First-principles data

## Fe(N2H5)2(SO4)2 in P-1
r2SCAN+U+rVV10 results
ratio of bulk modulus to shear modulus: 2.19
longitudinal sound velocity vL: 5.43 km/s
transverse speed of sound: 2.89 km/s
average speed of sound: 3.23 km/s
characteristic Debye temperature Θ: 471 K
amorphous limit of the lattice thermal conductivity: 1.5 W/(m·K)